| Formula | Space group | Case | Theory | Remark | Result | measured |
|---|---|---|---|---|---|---|
| Pd5Ni2 | I4/mmm | - | HLE17 | - | N(E) within ~0.2 eV of E_F 1.072 states/eV per atom; spin polarization P close to the Fermi level -53.68 %; largest single-site spin moment (m_max) 0.759 μ_B | - |
| Sc2Ag2Al | Cmmm | - | DFT-PBEsol | - | N(E) within ~0.2 eV of E_F 0.865 states/eV per atom | - |
| WRh5 (010) surface | Amm2 | film thickness 8.2 Å | DFT-r2SCAN | - | N(E) within ~0.2 eV of E_F 1.222 states/eV per atom | - |
| CoPt | P-3m1 | - | DFT-HSE06 | - | N(E) within ~0.2 eV of E_F 0.380 states/eV per atom; spin polarization P close to the Fermi level -17.81 %; largest single-site spin moment (m_max) 2.287 μ_B | CoPt (CuAuI type, P4/mmm): ordered moment = 1.6 μB (for Co, atomically ordered) |
| Sr2Au3Ag | Cm | - | v2-sregTM | - | N(E) within ~0.2 eV of E_F 0.314 states/eV per atom | - |
| La3Pd | - | (100)-cut slab, ~7 Å thick | DFT (LDA) | - | N(E) within ~0.2 eV of E_F 1.273 states/eV per atom | - |
| Zr2Pd2Au (001) surface | Cmcm | film thickness 9.7 Å | DFT-HSE06 | - | N(E) within ~0.2 eV of E_F 0.543 states/eV per atom | - |
| Ir3Zn7 (010) surface | C2/m | film thickness 7.7 Å | DFT-r2SCAN | - | N(E) within ~0.2 eV of E_F 0.351 states/eV per atom | - |
| Ta2W | - | (001)-cut slab, thickness ≈ 10 Å, Nb substituted for the outermost Ta | DFT-r2SCAN | - | N(E) within ~0.2 eV of E_F 0.950 states/eV per atom | - |
| Rb2TiF5 | Immm | (010) surface, 12.6 Å film | DFT-PBEsol | - | N(E) within ~0.2 eV of E_F 0.422 states/eV per atom; spin polarization P close to the Fermi level 93.12 %; largest single-site spin moment (m_max) 0.788 μ_B | - |
| TaSe2 | R-3m | 2D slab, 1 layer thick | HSEsol | - | N(E) within ~0.2 eV of E_F 0.490 states/eV per atom | - |
| RuIrO4 (110) surface | I41md | film thickness 11.2 Å | MS-B86bl | - | N(E) within ~0.2 eV of E_F 0.615 states/eV per atom | - |
| RuCoCu | - | (10-10)-cut slab, thickness ≈ 9 Å, Ni substituted for the outermost Cu | DFT-r2SCAN | - | N(E) within ~0.2 eV of E_F 0.888 states/eV per atom; spin polarization P close to the Fermi level -26.55 %; largest single-site spin moment (m_max) 2.120 μ_B | - |
| W2Pt4Ni3 | C2/m | (001) surface, 15.1 Å film | WC | - | N(E) within ~0.2 eV of E_F 0.644 states/eV per atom | - |
| La2PtPd2 | Immm | - | DFT-HSE06 | - | N(E) within ~0.2 eV of E_F 0.453 states/eV per atom | - |
| BaCu2Si | P63/mmc | - | r²SCAN+SOC | - | N(E) within ~0.2 eV of E_F 0.364 states/eV per atom | - |
| CsCuF3 (100) surface | I4/mcm | film thickness 9.7 Å | r²SCAN+SOC | doubtful | N(E) within ~0.2 eV of E_F 0.232 states/eV per atom | - |
| WAl | Fd-3m | - | DFT-PBEsol | - | N(E) within ~0.2 eV of E_F 0.243 states/eV per atom; avg. Fermi velocity v_F 4.343 10⁵ m/s | - |
| Ti5ZnSb2 (100) surface | I4/mcm | film thickness 10.4 Å | DFT-PBEsol | - | N(E) within ~0.2 eV of E_F 1.133 states/eV per atom | - |
| YbZnPb | P63mc | - | DFT (LDA) | doubtful | N(E) within ~0.2 eV of E_F 0.168 states/eV per atom | - |
| Hf4NiGe (100) surface | I422 | film thickness 12.9 Å | DFT-r2SCAN | - | N(E) within ~0.2 eV of E_F 1.005 states/eV per atom | - |
| Fe5Pt4Pd | P2/m | (110) surface, 4.6 Å film | DFT-r2SCAN | - | N(E) within ~0.2 eV of E_F 0.579 states/eV per atom; spin polarization P close to the Fermi level -52.59 %; largest single-site spin moment (m_max) 3.390 μ_B | - |
| Co3Al4 | R-3m | (10-11) surface, 10.2 Å film | DFT-PBEsol | - | N(E) within ~0.2 eV of E_F 0.627 states/eV per atom; spin polarization P close to the Fermi level -7.72 %; largest single-site spin moment (m_max) 0.828 μ_B | - |
| V2MoFe | Fm-3m | - | DFT-HSE06 | - | N(E) within ~0.2 eV of E_F 0.243 states/eV per atom | - |
| V2NiCu (110) surface | P4/mmm | film thickness 7.0 Å | DFT-HSE06 | - | N(E) within ~0.2 eV of E_F 0.674 states/eV per atom | - |
| Y3AgZn2 | P4/mmm | (101) surface, 6.7 Å film | DFT-PBEsol | - | N(E) within ~0.2 eV of E_F 1.204 states/eV per atom | - |
| CrMnCoSi (110) surface | F-43m | film thickness 7.9 Å | BEEF-vdW | doubtful | N(E) within ~0.2 eV of E_F 0.734 states/eV per atom; spin polarization P close to the Fermi level 12.15 %; largest single-site spin moment (m_max) 2.993 μ_B | - |
| PtPdCu2 (110) surface | Fm-3m | film thickness 8.4 Å | DFT (LDA) | doubtful | N(E) within ~0.2 eV of E_F 1.450 states/eV per atom | - |
| ZrTi4Co (110) surface | P4/mmm | film thickness 8.3 Å | DFT-PBEsol | - | N(E) within ~0.2 eV of E_F 1.284 states/eV per atom | - |
| AuAg4 | - | (001) film, about 10 Å thick ({100} on the underlying cubic axes) | DFT-r2SCAN | - | N(E) within ~0.2 eV of E_F 0.255 states/eV per atom | - |
| ordered ScAs0.5Sb0.5 | R-3m | - | OFR2 | - | N(E) within ~0.2 eV of E_F 0.165 states/eV per atom; avg. Fermi velocity v_F 6.352 10⁵ m/s | - |
| MgSc2Hf (110) surface | P4/mmm | film thickness 6.8 Å | WC | - | N(E) within ~0.2 eV of E_F 1.488 states/eV per atom | - |